Calculated properties

crystal; symmetry; case; theory; remark; result
clean (0001)-oriented α-Al2O3 surface; -; F atom (bonded to Ti) of intact adsorbed TiF4, coverage = 0.73/nm2; r2SCAN on r2SCAN+rVV10 geometries; "partly dissociated, with a bond stretched by over 18%; less sure, as electrons probably drifted into a level that the hole pulls down"; "atoms-in-molecules (AIM) charge on F with the core vacancy present and its charge counted 0.06 e; adsorbate's uptake of Bader electrons in response to core ionisation (overstates the charge transfer) 0.42"
zirconium carbide; Fm-3m, No. 225; F bound to the C vacancy, fluorine with 6 Zr in its first coordination shell; r²SCAN; -; "partial charge on fluorine from Bader analysis -0.90 e; F Bader volume 11.1 Å3"
titanium diboride; P6/mmm, No. 191; fluorine diffusing interstitially, F in 2-fold B coordination at the rate-determining saddle point for three-dimensional diffusion; r²SCAN; -; "partial charge on fluorine from Bader analysis -1.05 e; F Bader volume 7.3 Å3"
fluorinated anatase TiO2(101) bearing F at 5.2 terminal and 5.2 bridging sites per nm²; -; "surface F atom (bonded to Ti, and to Hf of the adsorbate; level with the adsorbate-free surface's top heavy atom) beside intact adsorbed HfCl4, coverage = 0.86/nm2"; r2SCAN on r2SCAN+rVV10 geometries; -; "ground-state Bader charge of F -0.67 e; atoms-in-molecules (AIM) charge on F with the core vacancy present and its charge counted -0.01 e"
amorphous Si3N4 surface with 4.3 NH2 and 4.3 NH groups per nm²; -; "F atom (in a molecule with no bond to the surface; bonded to C; one of 6 alike) of intact adsorbed hexafluoroacetylacetone (enol), coverage = 0.86/nm2"; r2SCAN on r2SCAN+rVV10 geometries; "one small patch, and a learned potential made the glass; the surface is metastable, as it has a lower form; at best metastable, as a reacted form is lower; less sure, as electrons probably drifted into a level that the hole pulls down"; "atoms-in-molecules (AIM) charge on F with the core vacancy present and its charge counted 0.07 e; adsorbate's uptake of Bader electrons in response to core ionisation (overstates the charge transfer) 0.17"
fluorinated monoclinic HfO2(001), with 7.6 bridging F per nm²; -; "F atom (bonded to N; one of 3 alike) of intact adsorbed NF3, coverage 0.95 per nm²"; r2SCAN on r2SCAN+rVV10 geometries; "one of several forms of this termination; the surface is metastable, as it has a lower form; at best metastable, as a reacted form is lower"; ground-state Bader charge of F -0.27 e
4H-silicon carbide; -; vacancy-fluorine pair (V_Si–F_i), 4H polytype, charge -3, on the Si site with 4 C at 1.88 to 1.89 Å, atom: F with 1 C at 1.42 Å, part of the defect; r²SCAN; -; ground-state Bader charge of F -0.67 e
niobium; Im-3m, No. 229; bound vacancy–fluorine pair, fluorine with 5 Nb in its first coordination shell; r²SCAN; -; "partial charge on fluorine from Bader analysis -0.84 e; F Bader volume 10.0 Å3"
niobium carbide; Fm-3m, No. 225; interstitial fluorine atom (F_i), alternative low-energy site, F kicks out a host C atom and occupies its site, coordinated by 6 Nb and 4 C, 0.42 Å from the nearest ideal C position, with host C displaced off-lattice; r²SCAN; -; "partial charge on fluorine from Bader analysis -0.88 e; F Bader volume 9.5 Å3"
clean (10-10) surface of wurtzite ZnO; -; "F atom (in F4W; bonded to W, and to Zn of the surface) of the adsorbed product of the step WF5* → WF4* + F* (earlier: WF6 dissociates at its bond to F), coverage = 0.75/nm2"; r2SCAN on r2SCAN+rVV10 geometries; "the product may have lower forms; less sure, as electrons probably drifted into a level that the hole pulls down"; "atoms-in-molecules (AIM) charge on F with the core vacancy present and its charge counted -0.01 e; adsorbate's uptake of Bader electrons in response to core ionisation (overstates the charge transfer) 0.31"
GaN(10-10), with one F on each top Ga and one H on each top N; -; "surface F atom (bonded to Ga, and to Mo of the adsorbate; level with the adsorbate-free surface's top heavy atom) beside reacted MoO2Cl2 (turned into Cl2FMoO2 (with F from the slab, on F and Ga)), coverage = 1.01/nm2"; r2SCAN on r2SCAN+rVV10 geometries; other products may be lower; "ground-state Bader charge of F -0.76 e; atoms-in-molecules (AIM) charge on F with the core vacancy present and its charge counted -0.02 e"
bare GaAs (110) substrate; -; F atom (bonded to As of the surface) of reacted ClF3 (split into Cl (on As), F (on As) and 2 × F (on Ga)), coverage = 0.74/nm2; r2SCAN on r2SCAN+rVV10 geometries; other products may be lower; "ground-state Bader charge of F -0.68 e; atoms-in-molecules (AIM) charge on F with the core vacancy present and its charge counted 0.01 e; adsorbate's uptake of Bader electrons in response to core ionisation (overstates the charge transfer) 0.21"
bare θ-TaN(0001), ending in Ta; -; "F atom (in F4Mo; bonded to Mo, and to Ta of the surface; one of 2 alike) of reacted MoF6 (split into F4Mo (on Ta) and 2 × F (on Ta)), coverage = 1.12/nm2"; r2SCAN on r2SCAN+rVV10 geometries; "the surface is metastable, as it has a lower form; other products may be lower"; "ground-state Bader charge of F -0.71 e; atoms-in-molecules (AIM) charge on F with the core vacancy present and its charge counted -0.05 e; adsorbate's uptake of Bader electrons in response to core ionisation (overstates the charge transfer) 0.60; range of initial-state F 1s core-level shifts among like atoms (max − min) 0.08 eV"